## aqueous cleavage of the Si-N bond of Si(OPO(OH)2)(OH)2-NHSiH3 (a cluster model of nitride in phosphoric acid) by water, 3 further explicit waters, in pure water, associative path
ωB97M-V/C-PCM//B3LYP-D4 results
remark: this method missed its lab check
ΔG(separated reactants → reactant complex) at 25 °C: -20.2 kJ mol⁻¹
Gibbs energy of activation Δ‡G for TS1 measured from the isolated reactants (formation of the Si-O bond, 25 °C): 14.5 kJ mol⁻¹
Gibbs free energy of the first intermediate (adduct) relative to the separated reactants at 25 °C: 14.3 kJ mol⁻¹
ΔG(separated reactants → adduct Int2) at 25 °C: -24.3 kJ mol⁻¹
ΔG(separated reactants → Si-N cleavage TS3) at 25 °C: -9.6 kJ mol⁻¹
free energy of the product complex with respect to the isolated reactants at 25 °C: -59.2 kJ mol⁻¹

## Si–O bond scission by HF in water for the SiH(OH)2–OSiH3 cluster model of hydrogen silsesquioxane (HSQ), 3 further explicit waters, etchant at 1 mol/L, associative path
LC-ωPBE-D3(BJ)/SMD//B3LYP-D4 results
remark: this method missed its lab check
ΔG(separated reactants → reactant complex) at 25 °C: 16.0 kJ mol⁻¹
ΔG_TS1 referenced to the separate reactants (Si–F bond making and H transfer, T = 25 °C): 58.0 kJ mol⁻¹
Gibbs free energy of the first intermediate (adduct) relative to the separated reactants at 25 °C: 43.1 kJ mol⁻¹
ΔG(separated reactants → adduct Int2) at 25 °C: 36.0 kJ mol⁻¹
free energy of the product complex with respect to the isolated reactants at 25 °C: 16.5 kJ mol⁻¹

## aqueous reaction of water with the SiO2 model cluster SiF3-OSi(OH)3 that breaks the Si–O bond, 3 further explicit waters, in pure water, associative path
LC-ωPBE-D3(BJ)/SMD//B3LYP-D4 results
remark: this method missed its lab check
ΔG(separated reactants → reactant complex) at 25 °C: 11.5 kJ mol⁻¹
Gibbs energy of activation Δ‡G for TS1 measured from the isolated reactants (formation of the Si-O bond, 25 °C): 22.5 kJ mol⁻¹
Gibbs free energy of the first intermediate (adduct) relative to the separated reactants at 25 °C: 6.6 kJ mol⁻¹
ΔG(separated reactants → adduct Int2) at 25 °C: 4.2 kJ mol⁻¹
ΔG‡ for H transfer via TS3 measured from the separated reactants at 25 °C: 26.6 kJ mol⁻¹
free energy of adduct intermediate IM3 with respect to the isolated reactants at 25 °C: 27.0 kJ mol⁻¹

## Al–O bond cleavage in the aluminum silicate cluster model Al(OH)2(H2O)–OSi(OH)3 by aqueous H2O2 with the reagent's O–O bond left intact, 3 further explicit waters, etchant at 1 mol/L, a path on which the metal first binds the new group
r²SCAN-D4/SMD//B3LYP-D4 results
remark: this method missed its lab check; includes the metal's uptake of water; the metal may hold too few waters; forms with a further bridge, which can be much lower, were left out
ΔG(separated reactants → reactant complex) at 25 °C: -21.3 kJ mol⁻¹
Gibbs energy of activation Δ‡G for TS1 measured from the isolated reactants (formation of the Al-O bond, 25 °C): -7.6 kJ mol⁻¹
relative Gibbs energy of intermediate 1 (bond intact, new group other than H2O on the metal center, 25 °C, separated reactants = 0): -9.4 kJ mol⁻¹
Gibbs free energy of the second transition state (H transfer) relative to the separated reactants at 25 °C: -1.5 kJ mol⁻¹
ΔG of the second intermediate vs. separated reactants (bond intact, new ligand other than H2O on the metal, 25 °C): -6.7 kJ mol⁻¹
ΔG‡ for H transfer via TS3 measured from the separated reactants at 25 °C: 18.2 kJ mol⁻¹

## the aqueous cleavage of the Si-O bond of SiF3-OB(OH)2 (a cluster model of borosilicate glass) by H3PO4, 3 further explicit waters, etchant at 1 mol/L, associative path
ωB97M-V/C-PCM//B3LYP-D4 results
remark: this method missed its lab check
ΔG(separated reactants → reactant complex) at 25 °C: 25.2 kJ mol⁻¹
Gibbs free energy of the first intermediate (adduct) relative to the separated reactants at 25 °C: 15.2 kJ mol⁻¹
Gibbs free energy ΔG at 25 °C of the second transition state, in which the Si–O bond forms and hydrogen is transferred, referenced to infinitely separated reactants: 28.9 kJ mol⁻¹
ΔG(separated reactants → adduct Int2) at 25 °C: 5.9 kJ mol⁻¹
free energy of adduct intermediate IM3 with respect to the isolated reactants at 25 °C: 17.8 kJ mol⁻¹
Gibbs free energy change from the separated reactants to the fourth intermediate (an adduct) at 25 °C: 32.0 kJ mol⁻¹

## HF-promoted aqueous-phase hydrolysis of the Si-O linkage in the Si(OH)F2-OSiH3 cluster representing SiO2, 3 further explicit waters, etchant at 1 mol/L, associative path
ωB97M-V/SMD//B3LYP-D4 results
remark: this method missed its lab check
ΔG(separated reactants → reactant complex) at 25 °C: 19.4 kJ mol⁻¹
Gibbs energy of activation Δ‡G for TS1 measured from the isolated reactants (formation of the Si-O bond, 25 °C): 40.1 kJ mol⁻¹
Gibbs free energy of the first intermediate (adduct) relative to the separated reactants at 25 °C: 28.0 kJ mol⁻¹
free energy of the second transition state (3 hydrogen transfers) with respect to the isolated reactants at 25 °C: 50.2 kJ mol⁻¹
ΔG(separated reactants → adduct Int2) at 25 °C: 39.0 kJ mol⁻¹
ΔG‡ for H transfer via TS3 measured from the separated reactants at 25 °C: 51.6 kJ mol⁻¹

## the aqueous cleavage of the Si-O bond of Si(OH)3-OH by HF2⁻, no further explicit waters, etchant at 1 mol/L, associative path
ωB97M-V/SMD//B3LYP-D4 results
remark: this method missed its lab check; with so few waters the separated reactants lie too high, so the etchant seems too reactive
ΔG(separated reactants → reactant complex) at 25 °C: -7.3 kJ mol⁻¹
Gibbs energy of activation Δ‡G for TS1 measured from the isolated reactants (formation of the Si-F bond, 25 °C): 27.7 kJ mol⁻¹
free energy of the adduct intermediate relative to the isolated reactants at 25 °C: 9.6 kJ mol⁻¹
G(TS2) − G(separated reactants) for Si–O bond breaking with H transfer at 25 °C: 20.7 kJ mol⁻¹
free energy of the product complex with respect to the isolated reactants at 25 °C: -30.4 kJ mol⁻¹

## aqueous cleavage of the Zn-O bond of Zn(OH)(H2O)2-OGa(OH)2(H2O) (a cluster model of an oxide of In, Ga, Zn or Sn, such as IGZO or ITO) by acid hydrolysis with H3O⁺, 3 further explicit waters, etchant at 1 mol/L, hydrolysis
r²SCAN-D4/SMD//B3LYP-D4 results
remark: this method missed its lab check; includes the metal's uptake of water; the metal may hold too few waters; forms with a further bridge, which can be much lower, were left out
ΔG(separated reactants → reactant complex) at 25 °C: -57.4 kJ mol⁻¹
Gibbs free energy of activation for Zn–O bond cleavage at 25 °C relative to the separated reactants: -40.8 kJ mol⁻¹
free energy of the product complex with respect to the isolated reactants at 25 °C: -40.5 kJ mol⁻¹

## aqueous oxidation of the Si-H bond of Si(BH3⁻)(SiH3)(OH)-H (a cluster model of silicon with boron) by peracetic acid, 3 further explicit waters, etchant at 1 mol/L, one-step oxidation
LC-ωPBE-D3(BJ)/SMD//B3LYP-D4 results
remark: this method missed its lab check
ΔG(separated reactants → reactant complex) at 25 °C: 20.0 kJ mol⁻¹
free-energy barrier from the separated reactants for formation of the Si–O and H–O bonds with cleavage of the Si–H and O–O bonds at 25 °C: 125.8 kJ mol⁻¹
free energy of the product complex with respect to the isolated reactants at 25 °C: -427.6 kJ mol⁻¹

## the aqueous cleavage of the B-O bond of B(OH)2-OSi(OH)3 (a cluster model of borosilicate glass) by water (helped by F⁻), 3 further explicit waters, etchant at 1 mol/L, associative path
ωB97M-V/C-PCM//B3LYP-D4 results
remark: this method missed its lab check
ΔG(separated reactants → reactant complex) at 25 °C: -3.9 kJ mol⁻¹
Gibbs energy of activation Δ‡G for TS1 measured from the isolated reactants (formation of the B-O bond, 25 °C): 23.1 kJ mol⁻¹
Gibbs free energy of the first intermediate (adduct) relative to the separated reactants at 25 °C: 21.1 kJ mol⁻¹
Gibbs free energy of the second transition state (H transfer) relative to the separated reactants at 25 °C: 28.7 kJ mol⁻¹
ΔG(separated reactants → adduct Int2) at 25 °C: 11.3 kJ mol⁻¹
Gibbs energy ΔG at 25 °C of transition state 3 (boron–oxygen bond cleavage accompanied by hydrogen transfer) referenced to infinitely separated reactants: 39.1 kJ mol⁻¹

## cleavage of the In–As bond by HF in water for the In(OH)2(H2O)-AsH2 cluster model of InAs, 3 further explicit waters, etchant at 1 mol/L, a path on which the metal first binds the new group
LC-ωPBE-D3(BJ)/SMD//B3LYP-D4 results
remark: this method missed its lab check; includes the metal's uptake of water; the metal may hold too few waters
ΔG(separated reactants → reactant complex) at 25 °C: -18.2 kJ mol⁻¹
relative Gibbs energy of intermediate 1 (bond intact, new group other than H2O on the metal center, 25 °C, separated reactants = 0): 0.3 kJ mol⁻¹
free energy of the second transition state (3 hydrogen transfers) with respect to the isolated reactants at 25 °C: 49.9 kJ mol⁻¹
ΔG of the second intermediate vs. separated reactants (bond intact, new ligand other than H2O on the metal, 25 °C): 3.1 kJ mol⁻¹
ΔG(separated reactants → In-As cleavage TS3) at 25 °C: 24.8 kJ mol⁻¹
free energy of the product complex with respect to the isolated reactants at 25 °C: 9.7 kJ mol⁻¹

## Ta-N bond-breaking reaction in wet etching of an oxidized tantalum nitride surface (modeled as the cluster TaO(OH)2-NHTaO(OH)2) by aqueous HF, 3 further explicit waters, etchant at 1 mol/L, a path on which the metal first binds the new group
r²SCAN-D4/SMD//B3LYP-D4 results
remark: this method missed its lab check; includes the metal's uptake of water; the metal may hold too few waters; forms with a further bridge, which can be much lower, were left out
ΔG(separated reactants → reactant complex) at 25 °C: -88.2 kJ mol⁻¹
ΔG_TS1 referenced to the separate reactants (Ta–F bond making and H transfer, T = 25 °C): 18.5 kJ mol⁻¹
ΔG of the intermediate vs. separated reactants (bond intact, new ligand other than H2O on the metal, 25 °C): -81.1 kJ mol⁻¹
Gibbs free energy of TS2 (Ta–N bond cleavage) relative to the separated reactants at 25 °C: 54.5 kJ mol⁻¹
free energy of the product complex with respect to the isolated reactants at 25 °C: -187.7 kJ mol⁻¹

## F⁻-induced Si–N bond scission in Si(NHSiH3)2(NH2)-NHSiH3 (a cluster representing silicon nitride) in water, 3 further explicit waters, etchant at 1 mol/L, associative path
ωB97M-V/SMD//B3LYP-D4 results
remark: this method missed its lab check
ΔG(separated reactants → reactant complex) at 25 °C: 20.1 kJ mol⁻¹
Gibbs energy of activation Δ‡G for TS1 measured from the isolated reactants (formation of the Si-F bond, 25 °C): 51.3 kJ mol⁻¹
Gibbs free energy of the first intermediate (adduct) relative to the separated reactants at 25 °C: 40.3 kJ mol⁻¹
Gibbs free energy of the second transition state (H transfer) relative to the separated reactants at 25 °C: 71.0 kJ mol⁻¹
ΔG(separated reactants → adduct Int2) at 25 °C: 68.8 kJ mol⁻¹
ΔG(separated reactants → Si-N cleavage TS3) at 25 °C: 77.3 kJ mol⁻¹

## aqueous oxidation of the Si-H bond of Si-H at a corner of a ten-atom cage cut from silicon and capped with H, as on a (111) face (a cluster model of silicon) by peracetic acid, 3 further explicit waters, etchant at 1 mol/L, one-step oxidation
r²SCAN-D4/SMD//B3LYP-D4 results
remark: this method missed its lab check
ΔG(separated reactants → reactant complex) at 25 °C: 24.1 kJ mol⁻¹
transition-state free energy at 25 °C referenced to infinitely separated reactants (Si–O and H–O bonds formed, Si–H and O–O bonds broken, 4 H transferred): 70.3 kJ mol⁻¹
free energy of the product complex with respect to the isolated reactants at 25 °C: -373.7 kJ mol⁻¹

## aqueous cleavage of the Si-Cl bond of Si(OSiH3)3-Cl (a cluster model of SiO2 with leftover Cl) by F⁻, 3 further explicit waters, etchant at 1 mol/L, associative path
ωB97M-V/SMD//B3LYP-D4 results
remark: this method missed its lab check
ΔG(separated reactants → reactant complex) at 25 °C: 43.4 kJ mol⁻¹
free energy of the adduct intermediate relative to the isolated reactants at 25 °C: -3.9 kJ mol⁻¹
Gibbs free energy of TS2 (Si–Cl bond cleavage) relative to the separated reactants at 25 °C: 6.8 kJ mol⁻¹
free energy of the product complex with respect to the isolated reactants at 25 °C: -49.9 kJ mol⁻¹

## aqueous cleavage of the Si-O bond of Si(OH)3-OAs(OH)2 (a cluster model of arsenic-doped oxide) by water (helped by H3PO4), 3 further explicit waters, etchant at 1 mol/L, associative path
r²SCAN-D4/SMD//B3LYP-D4 results
remark: this method missed its lab check
ΔG(separated reactants → reactant complex) at 25 °C: 14.0 kJ mol⁻¹
Gibbs free energy of the first intermediate (adduct) relative to the separated reactants at 25 °C: 47.9 kJ mol⁻¹
Gibbs free energy of the second transition state (H transfer) relative to the separated reactants at 25 °C: 58.3 kJ mol⁻¹
ΔG(separated reactants → adduct Int2) at 25 °C: 62.0 kJ mol⁻¹
Gibbs free energy of the third transition state (Si–O cleavage with 2 H transfers) relative to the separated reactants at 25 °C: 62.3 kJ mol⁻¹
free energy of the product complex with respect to the isolated reactants at 25 °C: 11.2 kJ mol⁻¹

## hydrolytic P–O bond scission of PH(O)(OCH2CH3)-OCH2CH3 by H3O⁺ in aqueous acid, 3 further explicit waters, etchant at 1 mol/L, associative path
ωB97M-V/C-PCM//B3LYP-D4 results
remark: this method missed its lab check; probably too high, as the hydronium must stay beside the bond
ΔG(separated reactants → reactant complex) at 25 °C: 24.0 kJ mol⁻¹
Gibbs energy of activation Δ‡G for TS1 measured from the isolated reactants (formation of the P-O bond, 25 °C): 116.1 kJ mol⁻¹
Gibbs free energy of the first intermediate (adduct) relative to the separated reactants at 25 °C: 99.3 kJ mol⁻¹
Gibbs free energy of the second transition state (H transfer) relative to the separated reactants at 25 °C: 102.8 kJ mol⁻¹
ΔG(separated reactants → adduct Int2) at 25 °C: 110.9 kJ mol⁻¹

## Ga–N bond cleavage in Ga(OH)2(H2O)-NHGa(OH)2(H2O) (a cluster model of GaN) by OH⁻ in aqueous solution, 3 further explicit waters, etchant at 1 mol/L, hydrolysis
LC-ωPBE-D3(BJ)/SMD//B3LYP-D4 results
remark: this method missed its lab check; includes the metal's uptake of water; the metal may hold too few waters; forms with a further bridge, which can be much lower, were left out
ΔG(separated reactants → reactant complex) at 25 °C: -49.5 kJ mol⁻¹
Gibbs free energy of activation for Ga–N bond cleavage at 25 °C relative to the separated reactants: 17.7 kJ mol⁻¹
free energy of the product complex with respect to the isolated reactants at 25 °C: -53.0 kJ mol⁻¹

## Sn-O bond breaking (Sn-oxo resist model cluster: Sn(CH3)(OH)2-OSn(OH)2CH3, reagent: H2SO4, solvent: water), 3 further explicit waters, etchant at 1 mol/L, its parts already together, a path on which the metal first binds the new group
r²SCAN-D4/SMD//B3LYP-D4 results
remark: this method missed its lab check; includes the metal's uptake of water; the metal may hold too few waters; forms with a further bridge, which can be much lower, were left out
ΔG(separated reactants → reactant complex) at 25 °C: -61.5 kJ mol⁻¹
Gibbs energy of activation Δ‡G for TS1 measured from the isolated reactants (formation of the Sn-O bond, 25 °C): -50.4 kJ mol⁻¹
ΔG of the intermediate vs. separated reactants (bond intact, new ligand other than H2O on the metal, 25 °C): -90.1 kJ mol⁻¹
Gibbs free energy of TS2 (Sn–O bond cleavage) relative to the separated reactants at 25 °C: -61.2 kJ mol⁻¹
free energy of the product complex with respect to the isolated reactants at 25 °C: -64.3 kJ mol⁻¹

## Al–N bond cleavage in Al(OH)2(H2O)-NHAl(OH)2(H2O) (a cluster model of AlN) by Cl⁻ in aqueous solution, 3 further explicit waters, etchant at 1 mol/L, a path on which the metal first binds the new group
LC-ωPBE-D3(BJ)/SMD//B3LYP-D4 results
remark: this method missed its lab check; includes the metal's uptake of water; the metal may hold too few waters; forms with a further bridge, which can be much lower, were left out
ΔG(separated reactants → reactant complex) at 25 °C: 0.5 kJ mol⁻¹
ΔG of the intermediate vs. separated reactants (bond intact, new ligand other than H2O on the metal, 25 °C): 10.4 kJ mol⁻¹
Gibbs free energy of TS2 (Al–N bond cleavage) relative to the separated reactants at 25 °C: 56.7 kJ mol⁻¹
free energy of the product complex with respect to the isolated reactants at 25 °C: -21.0 kJ mol⁻¹

## Si(OH)F2-F + H3O⁺(aq) (acid hydrolysis, Si–F cleavage), 3 further explicit waters, etchant at 1 mol/L, associative path
ωB97M-V/SMD//B3LYP-D4 results
remark: this method missed its lab check; probably too high, as the hydronium must stay beside the bond
ΔG(separated reactants → reactant complex) at 25 °C: 30.8 kJ mol⁻¹
Gibbs energy of activation Δ‡G for TS1 measured from the isolated reactants (formation of the Si-O bond, 25 °C): 49.3 kJ mol⁻¹
Gibbs free energy of the first intermediate (adduct) relative to the separated reactants at 25 °C: 44.9 kJ mol⁻¹
Gibbs free energy of the second transition state (H transfer) relative to the separated reactants at 25 °C: 61.2 kJ mol⁻¹
ΔG(separated reactants → adduct Int2) at 25 °C: 45.1 kJ mol⁻¹
Gibbs energy ΔG at 25 °C of transition state 3 (silicon–fluorine bond cleavage accompanied by hydrogen transfer) referenced to infinitely separated reactants: 76.8 kJ mol⁻¹

## cleavage of the Ga–P bond by HF in water for the Ga(OH)2(H2O)-PH2 cluster model of GaP, 3 further explicit waters, etchant at 1 mol/L, a path on which the metal first binds the new group
r²SCAN-D4/SMD//B3LYP-D4 results
remark: this method missed its lab check; includes the metal's uptake of water; the metal may hold too few waters
ΔG(separated reactants → reactant complex) at 25 °C: -22.1 kJ mol⁻¹
Gibbs energy of the first transition state relative to the separated reactants (Ga-F forms, Ga-O breaks and 3 H transfers, 25 °C): 12.5 kJ/mol
relative Gibbs energy of intermediate 1 (bond intact, new group other than H2O on the metal center, 25 °C, separated reactants = 0): -38.5 kJ mol⁻¹
Gibbs free energy of the second transition state (H transfer) relative to the separated reactants at 25 °C: 20.8 kJ mol⁻¹
ΔG of the second intermediate vs. separated reactants (bond intact, new ligand other than H2O on the metal, 25 °C): -21.7 kJ mol⁻¹
free energy of the product complex with respect to the isolated reactants at 25 °C: -35.0 kJ mol⁻¹

## Ge-Sn oxidation reaction of GeH3-SnH3 (a molecular model of GeSn) with aqueous peroxyacetic acid, 3 further explicit waters, etchant at 1 mol/L, one-step oxidation
r²SCAN-D4/SMD//B3LYP-D4 results
remark: this method missed its lab check
ΔG(separated reactants → reactant complex) at 25 °C: 24.2 kJ mol⁻¹
free-energy barrier from the separated reactants for formation of the Ge–O and Sn–O bonds with cleavage of the Ge–Sn and O–O bonds at 25 °C: 80.6 kJ mol⁻¹
free energy of the product complex with respect to the isolated reactants at 25 °C: -333.4 kJ mol⁻¹

## aqueous cleavage of the Si-O bond of Si(OH)3-OCH3 (a cluster model of deposited SiO2) by acid hydrolysis with H3O⁺, 3 further explicit waters, etchant at 1 mol/L, associative path
r²SCAN-D4/SMD//B3LYP-D4 results
remark: this method missed its lab check; probably too high, as the hydronium must stay beside the bond
ΔG(separated reactants → reactant complex) at 25 °C: 18.8 kJ mol⁻¹
ΔG_TS1 referenced to the separate reactants (Si–O bond making and H transfer, T = 25 °C): 60.6 kJ mol⁻¹
free energy of the adduct intermediate relative to the isolated reactants at 25 °C: 56.7 kJ mol⁻¹
G(TS2) − G(separated reactants) for Si–O bond breaking with H transfer at 25 °C: 57.9 kJ mol⁻¹
free energy of the product complex with respect to the isolated reactants at 25 °C: 19.7 kJ mol⁻¹